Computed values

Within TASK, a (11-20) slab of trigonal Ca₂MgO₃ in P-3m1 (6.5 Å film) is found to have an ionization energy of 3.67 eV.
Within HSEsol, a (100) slab of monoclinic CaMg₂Zn₉ in C2/m (12.7 Å film) is found to have a calculated band gap of 0.00 eV.
Within HSE06, a (100) slab of monoclinic Ga₆PAs₅ in C2 (6.0 Å film) is found to have a mean distance to the nearest neighbour of 2.414 Å, a distance between the film's outermost nuclei of 4.449 Å and a shortest distance between two atoms of 2.376 Å.
Within PBEsol, tetragonal LaPd₈Ni₄ in I4/mmm (remark: doubtful: it relaxed to a cell whose proportions differ from the given one's by over 8%) is found to have a density of states within about 0.4 eV of the Fermi level of 1.313 states/eV per atom, a spin polarisation near the Fermi level of -37.20 % and a largest spin moment on one atom of 0.689 μB.
Within PET-MAD-S 1.6 (machine-learned potential), trigonal HgBi₂ in P-3m1 (remark: without LO-TO splitting) is found to have a highest zone-center phonon of 114 cm⁻¹.
A (100) slab of tetragonal SrGaAlS₄ in P4/nbm (11.0 Å film) was studied in HSE06, where its ionization energy equals 7.12 eV.
hexagonal Ba₄IrCuZn₂ in P-6m2 was studied in HSE06, where its density of states within about 0.2 eV of the Fermi level equals 0.565 states/eV per atom.
The (11-20) surface of Co2AgAl4 in R-3m (7.0 Å film) was studied in PBEsol, where its density of states within about 0.2 eV of the Fermi level equals 0.742 states/eV per atom, its spin polarisation near the Fermi level equals -37.42 % and its largest spin moment on one atom equals 1.109 μB.
rhombohedral BaMg₂Au₄Zn in R-3m was studied in r²SCAN+rVV10, where its density of states within about 0.4 eV of the Fermi level equals 0.364 states/eV per atom.
A Si dopant on an Ir site (Si_Ir) in L10 VIr (1 in 16) was studied in r²SCAN, where its substitution energy equals -0.12 eV.
orthorhombic Ti₂WNi in Cmmm was studied in r²SCAN, where its calculated band gap equals 0.00 eV.
Within r²SCAN, a neutral Si vacancy (next to 2 Ge, 1 Si and 1 Sn) in Si4Ge3Sn in Amm2 (32-atom cell) is found to have a mean outward shift of the defect site's first shell of neighbours of -0.444 Å and a largest shift of a host atom of 1.973 Å.
Within MS-B86bl, an In dopant on a Sn site (In_Sn) in cubic Ca₆Sn₂NS in Fm-3m (1 in 8) is found to have a density of states within about 0.4 eV of the Fermi level of 0.466 states/eV per atom.
A Ti dopant on a Sc site (Ti_Sc) in cubic ScCu₅ in F-43m (1 in 4) was studied in HSE06, where its density of states within about 0.4 eV of the Fermi level equals 0.412 states/eV per atom.
Within PBEsol, an In dopant on a Ge site (In_Ge) (5-fold site) in tetragonal LaCoGe₃ in I4mm (1 in 15) is found to have a density of states within about 0.4 eV of the Fermi level of 0.399 states/eV per atom.
The (100) surface of CaPtPdGa2 in P4/nmm (4.1 Å film) was studied in HSE06, where its work function equals 3.72 eV.